Computed values

With PBEsol, we obtain for cobalt oxyfluoride (CoOF) [P4<sub>1</sub>2<sub>1</sub>2] (collinear uudd ordering) a calculated energy gap of 0.0 eV.